Computed values

At the DD-PBE0 on HSE06 geometries level, Cl on O's site in monoclinic ZrO2 (P21/c) (charge +2, spin 1/2, on the O site with 3 Zr at a mean 2.09 Å, about C1 symmetry, nucleus: Zr with 6 O at 2.03 to 2.20 Å and 1 Cl at 2.48 Å, 4.2 Å from the atom with the most spin) (remark: this charge is never the stable one) shows a quadrupole interaction constant eQV_zz/h for zirconium-91 of -30.4 MHz and a ∫(ρ↑ − ρ↓) dV over the atom's Voronoi cell of 0.000 electrons.